Task: estimate the HSE06 + spin-orbit coupling result for holes in monoclinic GaTaO4 (gallium tantalate) (No. 12).
Answer: absolute Seebeck coefficient S(T = 600 K) at doping level N = 1e+18 cm⁻³ 806 uV/K, absolute Seebeck coefficient S(T = 600 K) at doping level N = 1e+19 cm⁻³ 608 uV/K, absolute Seebeck coefficient S(T = 600 K) at doping level N = 1e+20 cm⁻³ 410 uV/K and absolute Seebeck coefficient S(T = 600 K) at doping level N = 1e+21 cm⁻³ 213 uV/K

Q: What does r2SCAN + spin-orbit coupling give for electrons in rhombohedral Ga7Te10 (No. 155) (remark: The undoped crystal's own electrons and holes change the coefficient by 10 μV/K or more up to 10¹⁸ per cm³ at 900 K, and the second set's often at heavier doping and lower temperature too. Those values hang on the gap, and on giving electrons and holes the same relaxation time. r2SCAN usually makes a gap too narrow. In the DFT code and without spin-orbit coupling, HSE06 gives these bands a gap of 1.58 eV)?
A: The absolute Seebeck coefficient S(T = 600 K) at doping level N = 1e+18 cm⁻³ is -690 uV/K, the absolute Seebeck coefficient S(T = 600 K) at doping level N = 1e+19 cm⁻³ is -492 uV/K, the absolute Seebeck coefficient S(T = 600 K) at doping level N = 1e+20 cm⁻³ is -295 uV/K and the absolute Seebeck coefficient S(T = 600 K) at doping level N = 1e+21 cm⁻³ is -106 uV/K.

Task: estimate the HSE06 + spin-orbit coupling result for electrons in orthorhombic Sr3SeS2 (No. 71).
Answer: absolute Seebeck coefficient S(T = 600 K) at doping level N = 1e+18 cm⁻³ -581 uV/K, absolute Seebeck coefficient S(T = 600 K) at doping level N = 1e+19 cm⁻³ -384 uV/K, absolute Seebeck coefficient S(T = 600 K) at doping level N = 1e+20 cm⁻³ -195 uV/K and absolute Seebeck coefficient S(T = 600 K) at doping level N = 1e+21 cm⁻³ -58 uV/K

Q: What does HSE06 + spin-orbit coupling give for holes in trigonal V2Mg4O9 (No. 165)?
A: The absolute Seebeck coefficient S(T = 600 K) at doping level N = 1e+18 cm⁻³ is 766 uV/K, the absolute Seebeck coefficient S(T = 600 K) at doping level N = 1e+19 cm⁻³ is 568 uV/K, the absolute Seebeck coefficient S(T = 600 K) at doping level N = 1e+20 cm⁻³ is 371 uV/K and the absolute Seebeck coefficient S(T = 600 K) at doping level N = 1e+21 cm⁻³ is 182 uV/K.

Q: What does r2SCAN + spin-orbit coupling give for holes in CdC2O4·3H2O (P-1) (remark: The holes are so heavy that they may hop rather than move in bands, which the calculation assumes)?
A: The absolute Seebeck coefficient S(T = 600 K) at doping level N = 1e+18 cm⁻³ is 804 uV/K, the absolute Seebeck coefficient S(T = 600 K) at doping level N = 1e+19 cm⁻³ is 605 uV/K, the absolute Seebeck coefficient S(T = 600 K) at doping level N = 1e+20 cm⁻³ is 407 uV/K and the absolute Seebeck coefficient S(T = 600 K) at doping level N = 1e+21 cm⁻³ is 206 uV/K.

Q: What does HSE06 + spin-orbit coupling give for electrons in orthorhombic AlInZnF6 (No. 74)?
A: The absolute Seebeck coefficient S(T = 600 K) at doping level N = 1e+18 cm⁻³ is -703 uV/K, the absolute Seebeck coefficient S(T = 600 K) at doping level N = 1e+19 cm⁻³ is -505 uV/K, the absolute Seebeck coefficient S(T = 600 K) at doping level N = 1e+20 cm⁻³ is -310 uV/K and the absolute Seebeck coefficient S(T = 600 K) at doping level N = 1e+21 cm⁻³ is -133 uV/K.

Q: What does r2SCAN + spin-orbit coupling give for electrons in monoclinic SnCa5Te6 (No. 12)?
A: The absolute Seebeck coefficient S(T = 600 K) at doping level N = 1e+18 cm⁻³ is -584 uV/K, the absolute Seebeck coefficient S(T = 600 K) at doping level N = 1e+19 cm⁻³ is -387 uV/K, the absolute Seebeck coefficient S(T = 600 K) at doping level N = 1e+20 cm⁻³ is -197 uV/K and the absolute Seebeck coefficient S(T = 600 K) at doping level N = 1e+21 cm⁻³ is -53 uV/K.

Q: What does r2SCAN + spin-orbit coupling give for holes in monoclinic Ti2Ga2O7 (No. 14)?
A: The absolute Seebeck coefficient S(T = 600 K) at doping level N = 1e+18 cm⁻³ is 702 uV/K, the absolute Seebeck coefficient S(T = 600 K) at doping level N = 1e+19 cm⁻³ is 504 uV/K, the absolute Seebeck coefficient S(T = 600 K) at doping level N = 1e+20 cm⁻³ is 309 uV/K and the absolute Seebeck coefficient S(T = 600 K) at doping level N = 1e+21 cm⁻³ is 135 uV/K.

Task: estimate the HSE06 + spin-orbit coupling result for holes in tetragonal AlSb (aluminum antimonide) (No. 136).
Answer: absolute Seebeck coefficient S(T = 600 K) at doping level N = 1e+18 cm⁻³ 506 uV/K, absolute Seebeck coefficient S(T = 600 K) at doping level N = 1e+19 cm⁻³ 314 uV/K, absolute Seebeck coefficient S(T = 600 K) at doping level N = 1e+20 cm⁻³ 157 uV/K and absolute Seebeck coefficient S(T = 600 K) at doping level N = 1e+21 cm⁻³ 56 uV/K

Task: estimate the r2SCAN + spin-orbit coupling result for holes in cubic Ba2AlTaO6 (barium aluminum tantalate) (No. 225).
Answer: absolute Seebeck coefficient S(T = 600 K) at doping level N = 1e+18 cm⁻³ 819 uV/K, absolute Seebeck coefficient S(T = 600 K) at doping level N = 1e+19 cm⁻³ 621 uV/K, absolute Seebeck coefficient S(T = 600 K) at doping level N = 1e+20 cm⁻³ 423 uV/K and absolute Seebeck coefficient S(T = 600 K) at doping level N = 1e+21 cm⁻³ 228 uV/K

Q: What does HSE06 + spin-orbit coupling give for electrons in trigonal ZnHg2S3 (No. 156)?
A: The absolute Seebeck coefficient S(T = 600 K) at doping level N = 1e+18 cm⁻³ is -304 uV/K, the absolute Seebeck coefficient S(T = 600 K) at doping level N = 1e+19 cm⁻³ is -133 uV/K and the absolute Seebeck coefficient S(T = 600 K) at doping level N = 1e+20 cm⁻³ is -43 uV/K.

Task: estimate the HSE06 + spin-orbit coupling result for electrons in orthorhombic PbCs2O3 (No. 63).
Answer: absolute Seebeck coefficient S(T = 600 K) at doping level N = 1e+18 cm⁻³ -492 uV/K, absolute Seebeck coefficient S(T = 600 K) at doping level N = 1e+19 cm⁻³ -297 uV/K, absolute Seebeck coefficient S(T = 600 K) at doping level N = 1e+20 cm⁻³ -125 uV/K and absolute Seebeck coefficient S(T = 600 K) at doping level N = 1e+21 cm⁻³ -38 uV/K

Q: What does HSE06 + spin-orbit coupling give for holes in ZrCuSiP (P4/nmm)?
A: The absolute Seebeck coefficient S(T = 600 K) at doping level N = 1e+18 cm⁻³ is -11 uV/K, the absolute Seebeck coefficient S(T = 600 K) at doping level N = 1e+19 cm⁻³ is -11 uV/K, the absolute Seebeck coefficient S(T = 600 K) at doping level N = 1e+20 cm⁻³ is -12 uV/K and the absolute Seebeck coefficient S(T = 600 K) at doping level N = 1e+21 cm⁻³ is -11 uV/K.

Q: What does r2SCAN + spin-orbit coupling give for electrons in orthorhombic PaRbF6 (No. 67) (remark: The electrons are so heavy that they may hop rather than move in bands, which the calculation assumes)?
A: The absolute Seebeck coefficient S(T = 600 K) at doping level N = 1e+18 cm⁻³ is -799 uV/K, the absolute Seebeck coefficient S(T = 600 K) at doping level N = 1e+19 cm⁻³ is -600 uV/K, the absolute Seebeck coefficient S(T = 600 K) at doping level N = 1e+20 cm⁻³ is -402 uV/K and the absolute Seebeck coefficient S(T = 600 K) at doping level N = 1e+21 cm⁻³ is -196 uV/K.

Q: What does r2SCAN + spin-orbit coupling give for holes in TlH5P2O8 (C2/c) (remark: The holes are so heavy that they may hop rather than move in bands, which the calculation assumes)?
A: The absolute Seebeck coefficient S(T = 600 K) at doping level N = 1e+18 cm⁻³ is 790 uV/K, the absolute Seebeck coefficient S(T = 600 K) at doping level N = 1e+19 cm⁻³ is 591 uV/K, the absolute Seebeck coefficient S(T = 600 K) at doping level N = 1e+20 cm⁻³ is 394 uV/K and the absolute Seebeck coefficient S(T = 600 K) at doping level N = 1e+21 cm⁻³ is 201 uV/K.

Q: What does HSE06 + spin-orbit coupling give for holes in rhombohedral In4SnS8 (stannum indium sulfide) (No. 160)?
A: The absolute Seebeck coefficient S(T = 600 K) at doping level N = 1e+18 cm⁻³ is 799 uV/K, the absolute Seebeck coefficient S(T = 600 K) at doping level N = 1e+19 cm⁻³ is 600 uV/K, the absolute Seebeck coefficient S(T = 600 K) at doping level N = 1e+20 cm⁻³ is 402 uV/K and the absolute Seebeck coefficient S(T = 600 K) at doping level N = 1e+21 cm⁻³ is 205 uV/K.

Q: What does HSE06 + spin-orbit coupling give for holes in defect chalcopyrite Al2HgSe4?
A: The absolute Seebeck coefficient S(T = 600 K) at doping level N = 1e+18 cm⁻³ is 734 uV/K, the absolute Seebeck coefficient S(T = 600 K) at doping level N = 1e+19 cm⁻³ is 536 uV/K, the absolute Seebeck coefficient S(T = 600 K) at doping level N = 1e+20 cm⁻³ is 343 uV/K and the absolute Seebeck coefficient S(T = 600 K) at doping level N = 1e+21 cm⁻³ is 167 uV/K.

Q: What does r2SCAN + spin-orbit coupling give for holes in tetragonal PdRb3F5 (No. 127) (remark: The holes are so heavy that they may hop rather than move in bands, which the calculation assumes)?
A: The absolute Seebeck coefficient S(T = 600 K) at doping level N = 1e+18 cm⁻³ is 840 uV/K, the absolute Seebeck coefficient S(T = 600 K) at doping level N = 1e+19 cm⁻³ is 642 uV/K, the absolute Seebeck coefficient S(T = 600 K) at doping level N = 1e+20 cm⁻³ is 444 uV/K and the absolute Seebeck coefficient S(T = 600 K) at doping level N = 1e+21 cm⁻³ is 243 uV/K.

Q: What does r2SCAN + spin-orbit coupling give for holes in rhombohedral InAuO2 (No. 166) (remark: The undoped crystal's own electrons and holes change the coefficient by 10 μV/K or more up to 10¹⁸ per cm³ at 300 K, up to 10²⁰ at 600 K and up to 10²⁰ at 900 K, and the second set's often at heavier doping and lower temperature too. Those values hang on the gap, and on giving electrons and holes the same relaxation time. r2SCAN usually makes a gap too narrow. HSE06 gives these bands a gap of 0.95 eV)?
A: The absolute Seebeck coefficient S(T = 600 K) at doping level N = 1e+18 cm⁻³ is 32 uV/K, the absolute Seebeck coefficient S(T = 600 K) at doping level N = 1e+19 cm⁻³ is 123 uV/K, the absolute Seebeck coefficient S(T = 600 K) at doping level N = 1e+20 cm⁻³ is 333 uV/K and the absolute Seebeck coefficient S(T = 600 K) at doping level N = 1e+21 cm⁻³ is 184 uV/K.

Task: estimate the HSE06 + spin-orbit coupling result for holes in monoclinic BiPO4 (bismuth phosphate) (No. 11).
Answer: absolute Seebeck coefficient S(T = 600 K) at doping level N = 1e+18 cm⁻³ 652 uV/K, absolute Seebeck coefficient S(T = 600 K) at doping level N = 1e+19 cm⁻³ 455 uV/K, absolute Seebeck coefficient S(T = 600 K) at doping level N = 1e+20 cm⁻³ 263 uV/K and absolute Seebeck coefficient S(T = 600 K) at doping level N = 1e+21 cm⁻³ 117 uV/K

Task: estimate the r2SCAN + spin-orbit coupling result for electrons in trigonal Sr3ZnTa2O9 (strontium zinc tantalate) (No. 164).
Answer: absolute Seebeck coefficient S(T = 600 K) at doping level N = 1e+18 cm⁻³ -597 uV/K, absolute Seebeck coefficient S(T = 600 K) at doping level N = 1e+19 cm⁻³ -401 uV/K, absolute Seebeck coefficient S(T = 600 K) at doping level N = 1e+20 cm⁻³ -223 uV/K and absolute Seebeck coefficient S(T = 600 K) at doping level N = 1e+21 cm⁻³ -114 uV/K

Task: estimate the r2SCAN + spin-orbit coupling result for holes in monoclinic OsGe2 (osmium digermanide) (No. 12) (remark: The undoped crystal's own electrons and holes change the coefficient by 10 μV/K or more up to 10²⁰ per cm³ at 300 K, up to 10²⁰ at 600 K and up to 10²¹ at 900 K, and the second set's often at heavier doping and lower temperature too. Those values hang on the overlap, and on giving electrons and holes the same relaxation time. HSE06 gives these bands a gap of 0.22 eV).
Answer: absolute Seebeck coefficient S(T = 600 K) at doping level N = 1e+18 cm⁻³ 46 uV/K, absolute Seebeck coefficient S(T = 600 K) at doping level N = 1e+19 cm⁻³ 49 uV/K, absolute Seebeck coefficient S(T = 600 K) at doping level N = 1e+20 cm⁻³ 74 uV/K and absolute Seebeck coefficient S(T = 600 K) at doping level N = 1e+21 cm⁻³ 83 uV/K

Q: What does HSE06 + spin-orbit coupling give for electrons in Ca2MgAsP (Cmc21)?
A: The absolute Seebeck coefficient S(T = 600 K) at doping level N = 1e+18 cm⁻³ is -504 uV/K, the absolute Seebeck coefficient S(T = 600 K) at doping level N = 1e+19 cm⁻³ is -308 uV/K, the absolute Seebeck coefficient S(T = 600 K) at doping level N = 1e+20 cm⁻³ is -138 uV/K and the absolute Seebeck coefficient S(T = 600 K) at doping level N = 1e+21 cm⁻³ is -69 uV/K.

Q: What does r2SCAN + spin-orbit coupling give for holes in monoclinic Pd(NO3)2 (palladium nitrate) (No. 14)?
A: The absolute Seebeck coefficient S(T = 600 K) at doping level N = 1e+18 cm⁻³ is 791 uV/K, the absolute Seebeck coefficient S(T = 600 K) at doping level N = 1e+19 cm⁻³ is 592 uV/K, the absolute Seebeck coefficient S(T = 600 K) at doping level N = 1e+20 cm⁻³ is 394 uV/K and the absolute Seebeck coefficient S(T = 600 K) at doping level N = 1e+21 cm⁻³ is 193 uV/K.